r2SCAN+rVV10 predicts that amorphous Ge28Te62Se10 (remark: a learned potential made the glass; this method failed its lab check; its conductivities tend to be low) has a Allen-Feldman thermal conductivity (100 K) of 0.122 W/(m K), a Allen-Feldman thermal conductivity (150 K) of 0.127 W/(m K), a Allen-Feldman thermal conductivity (200 K) of 0.128 W/(m K), a Allen-Feldman thermal conductivity (250 K) of 0.129 W/(m K), a Allen-Feldman thermal conductivity (400 K) of 0.130 W/(m K) and a Allen-Feldman thermal conductivity (500 K) of 0.130 W/(m K).

r2SCAN+rVV10 gives melt-quenched amorphous Ge24In20Te56 (remark: a learned potential made the glass; this method failed its lab check; its conductivities tend to be low) a Allen-Feldman thermal conductivity (100 K) of 0.144 W/(m K), a Allen-Feldman thermal conductivity (150 K) of 0.150 W/(m K), a Allen-Feldman thermal conductivity (200 K) of 0.153 W/(m K), a Allen-Feldman thermal conductivity (250 K) of 0.154 W/(m K), a Allen-Feldman thermal conductivity (400 K) of 0.155 W/(m K) and a Allen-Feldman thermal conductivity (500 K) of 0.156 W/(m K).

r2SCAN+rVV10 gives amorphous Ge22Sb18Se60 (remark: a learned potential made the glass; this method failed its lab check; its conductivities tend to be low) a Allen-Feldman thermal conductivity (100 K) of 0.141 W/(m K), a Allen-Feldman thermal conductivity (150 K) of 0.150 W/(m K), a Allen-Feldman thermal conductivity (200 K) of 0.153 W/(m K), a Allen-Feldman thermal conductivity (250 K) of 0.155 W/(m K), a Allen-Feldman thermal conductivity (400 K) of 0.157 W/(m K) and a Allen-Feldman thermal conductivity (500 K) of 0.158 W/(m K).

r2SCAN+rVV10 gives melt-quenched amorphous Al0.35Hf0.24Si0.24Zr0.17O1.589N0.157 (remark: a learned potential made the glass; this method failed its lab check; its conductivities tend to be low) a Allen-Feldman thermal conductivity (600 K) of 1.06 W/(m K).